DFT results

Ca7In3O2 (No. 65)
functional: r2SCAN
field gradient Vzz (O): 1.01 ×10²¹ V/m²
field gradient's asymmetry (O): 0.11
quadrupole coupling size (O): 0.624 MHz
highest NQR line (O): 0.187 MHz

Hf4SnS8 (No. 166)
functional: r2SCAN
field gradient Vzz (Sn): -3.06 ×10²¹ V/m²
field gradient's asymmetry (Sn): 0.00

MnNi15Ge4 (P4/mmm)
functional: r2SCAN
field gradient Vzz (Mn): 0.41 ×10²¹ V/m²
field gradient's asymmetry (Mn): 0.00
quadrupole coupling size (Mn): 3.26 MHz
highest NQR line (Mn): 0.979 MHz

ScIr2Ga7 (I4/mmm)
functional: r2SCAN
field gradient Vzz (Sc): -0.63 ×10²¹ V/m²
field gradient's asymmetry (Sc): 0.00
quadrupole coupling size (Sc): 3.34 MHz
highest NQR line (Sc): 0.717 MHz